{"compound": "the reaction CN* → C* + N* on Mo(110)", "method": "rev-vdW-DF2", "remark": "not checked against measurements", "reaction energy with each species adsorbed separately [eV]": -0.51}
{"compound": "clean Ru(0001) surface", "system": "reaction HfCp(NMe2)3 → C11H22HfN3* + H* (by C-H scission; HfCp(NMe2)3 = (cyclopentadienyl)tris(dimethylamido)hafnium) at a full inhibitor layer of diethyl sulfide (bound by Et2S → C2H5S* + C2H5*; 2.5 per nm²), 1.57 nm² supercell", "method": "rev-vdW-DF2//r²SCAN+rVV10", "remark": "not checked against measurements; the inhibitors move aside, over an unknown barrier", "adsorbed-product state energy with respect to the isolated reactants [eV]": 0.36}